With r²SCAN, we obtain for tetragonal Ge2 Hf1 Zr2 (P4/mbm) a formation energy from the elements of -0.86 eV/atom.